Simulation summary

We ran PBEsol on BaMgAg2Si in I-4m2 and found that its N(E) within ~0.2 eV of EF is 0.416 states/eV per atom, its modulus of rigidity (Hill average) is 18.82 GPa, its isotropic Young's modulus in the Voigt–Reuss–Hill (VRH) scheme is 50.80 GPa, its c11 is 97.52 GPa, its c12 is 28.15 GPa and its c13 is 46.25 GPa.
We ran WC on tetragonal Cu₂LaSc in No. 123 and found that its N(E) within ~0.2 eV of EF is 0.876 states/eV per atom, its ⟨vF⟩ is 3.915 10⁵ m/s, its isotropically averaged Drude plasma energy is 4.823 eV, its basal-plane Drude plasma energy ħω_p is 5.140 eV, its Drude plasma frequency for light polarized along c is 4.117 eV and its direction-averaged ρλ is 9.860 10⁻¹⁶ Ω m².
When tetragonal AgV in No. 129 (external pressure of 16 GPa) is calculated with HSE12s, the N(E) within ~0.2 eV of EF is 0.583 states/eV per atom and the ⟨vF⟩ is 4.737 10⁵ m/s.
We ran r2SCAN+rVV10 on orthorhombic Cr₃FeW₂ in No. 38 (same cell size and shape as W₂Cr₃Mo) and found that its N(E) within ~0.2 eV of EF is 0.713 states/eV per atom, its spin polarization near EF is 31.28 % and its largest local spin magnetic moment μ_spin is 2.516 μB.
We ran SCAN on orthorhombic AlCuIrPt in No. 47 and found that its N(E) within ~0.2 eV of EF is 0.442 states/eV per atom and its ⟨vF⟩ is 4.030 10⁵ m/s.
When tetragonal GeIrNi in No. 129 is calculated with HSE06, the N(E) within ~0.2 eV of EF is 0.607 states/eV per atom.
When orthorhombic ordered ScSi₀.₅Ge₀.₅ in No. 38 is calculated with LDA, the N(E) within ~0.2 eV of EF is 0.530 states/eV per atom and the ⟨vF⟩ is 4.216 10⁵ m/s.
We ran r²SCAN on Ni5Al3 in Cmmm (-1% biaxial strain in the (100) plane) and found that its N(E) within ~0.2 eV of EF is 0.440 states/eV per atom, its E_strained − E_unstrained is 1.377 meV per atom and its average in-plane normal stress (+ tensile, − compressive) is -2.075 GPa.
We ran LDA on hexagonal PdRh₃ in No. 187 and found that its N(E) within ~0.2 eV of EF is 1.768 states/eV per atom and its ⟨vF⟩ is 3.112 10⁵ m/s.
When trigonal C₂Ga₂HfMo₃ in No. 156 is calculated with WC, the N(E) within ~0.2 eV of EF is 0.463 states/eV per atom.
We ran HSE06 on tetragonal O₄Sc₄Ti in No. 87 and found that its N(E) within ~0.2 eV of EF is 0.454 states/eV per atom.
We ran LDA on CrB-type CoY and found that its N(E) within ~0.2 eV of EF is 1.090 states/eV per atom and its ⟨vF⟩ is 1.724 10⁵ m/s.